{"compound": "YSc3InN5", "space_group": "Cm, monoclinic", "method": "DFT-PBE", "remark": "doubtful: it includes the strain energy of another functional's geometry", "heat of formation [eV atom⁻¹]": -1.60}
{"compound": "CoSnAs6O18", "space_group": "P1, triclinic", "method": "PBE+U", "heat of formation [eV atom⁻¹]": -1.61}
{"compound": "RhCo", "space_group": "R-3m, rhombohedral", "method": "PET-OMat-S (machine-learned potential)", "heat of formation [eV atom⁻¹]": 0.07}
{"compound": "Ge2Sc2Se2Te3", "space_group": "Cm", "method": "DFT-PBEsol", "heat of formation [eV atom⁻¹]": -0.78}
{"compound": "Ga2B3N3P2", "space_group": "Cm, monoclinic", "method": "DFT-r2SCAN", "heat of formation [eV atom⁻¹]": -0.41}
{"compound": "Nb2WMoS8", "space_group": "Pmm2, orthorhombic", "method": "DFT-PBEsol", "remark": "doubtful: it includes the strain energy of another functional's geometry", "heat of formation [eV atom⁻¹]": -1.07}
{"compound": "Ru2PtNiSi4", "space_group": "Pm, monoclinic", "method": "PW91", "remark": "doubtful: it includes the strain energy of another functional's geometry", "heat of formation [eV atom⁻¹]": -0.61}
{"compound": "LaSbTe", "space_group": "P4/nmm, tetragonal", "method": "DFT-PBE", "heat of formation [eV atom⁻¹]": -1.28}
{"compound": "SnNb3C2Ge2", "space_group": "P3m1, trigonal", "method": "optB88-vdW", "remark": "doubtful: it includes the strain energy of another functional's geometry", "heat of formation [eV atom⁻¹]": 0.39}
{"compound": "MgCd2Zn5Se8", "space_group": "P3m1, trigonal", "method": "DFT-PBEsol", "remark": "doubtful: it includes the strain energy of another functional's geometry", "heat of formation [eV atom⁻¹]": -0.67}
{"compound": "ScGa2AlO6", "space_group": "R3, rhombohedral", "method": "DFT-PBEsol", "remark": "doubtful: it includes the strain energy of another functional's geometry", "heat of formation [eV atom⁻¹]": -2.60}
{"compound": "strontium orthovanadate", "space_group": "R-3m, rhombohedral", "method": "DFT-PBEsol", "heat of formation [eV atom⁻¹]": -2.93}
{"compound": "AgNa3O2", "space_group": "R-3m", "method": "MACE-MPA-0 (machine-learned potential)", "heat of formation [eV atom⁻¹]": -0.95}
{"compound": "Au5Ga", "space_group": "R32, rhombohedral", "method": "DFT (LDA)", "remark": "doubtful: it includes the strain energy of another functional's geometry", "heat of formation [eV atom⁻¹]": -0.08}
{"compound": "SrCl2", "space_group": "Pnnm", "method": "DFT-PBE", "remark": "doubtful: it includes the strain energy of another functional's geometry", "heat of formation [eV atom⁻¹]": -2.52, "measured": "SrCl2 (Fm-3m): formation enthalpy -198.1 kcal/mol (single crystal, 298 K)"}
{"compound": "BaGdAuAl3", "space_group": "Fddd, orthorhombic", "method": "PBE+U", "heat of formation [eV atom⁻¹]": -0.41}